Calculated properties

Formula	Space group	System	Functional	Result
Zr2Si	R-3m	-	rev-vdW-DF2	density of states within about 0.2 eV of the Fermi energy 0.412 states/eV per atom; average v<sub>F</sub> 2.802 10⁵ m/s; modulus of rigidity (Hill average) 34.89 GPa; E<sub>Hill</sub> 93.69 GPa; elastic stiffness constant C<sub>11</sub> 122.8 GPa; elastic stiffness constant C<sub>12</sub> 88.17 GPa
NiFe<sub>4</sub>	I4/mmm	-	vdW-DF-C09	density of states within about 0.2 eV of the Fermi energy 1.219 states/eV per atom; spin polarisation near the Fermi level -44.76 %; largest single-site spin moment (m<sub>max</sub>) 2.611 μ_B
TeO2	P42/mnm	-	MS2	density of states within about 0.2 eV of the Fermi energy 0.058 states/eV per atom
Ni<sub>5</sub>PdFeMn	Immm	-	DFT (PBEsol)	density of states within about 0.2 eV of the Fermi energy 0.760 states/eV per atom; spin polarisation near the Fermi level -35.30 %; modulus of rigidity (Hill average) 105.8 GPa; E<sub>Hill</sub> 271.8 GPa; largest single-site spin moment (m<sub>max</sub>) 3.197 μ_B; Poisson's ratio from the Hill-averaged bulk and shear moduli 0.285
MoSnS<sub>4</sub>	-	free-standing 2D crystal	DFT (PBEsol)	density of states within about 0.2 eV of the Fermi energy 0.348 states/eV per atom
TaAlS<sub>2</sub>Se<sub>2</sub>	Pm	-	PBE+D3(BJ)	density of states within about 0.2 eV of the Fermi energy 0.192 states/eV per atom
rock-salt VC	-	-	optB86b-vdW	density of states within about 0.2 eV of the Fermi energy 0.566 states/eV per atom; average v<sub>F</sub> 4.646 10⁵ m/s
In<sub>3</sub>PSb<sub>2</sub>	P3m1	-	DFT (PBE)	density of states within about 0.2 eV of the Fermi energy 0.065 states/eV per atom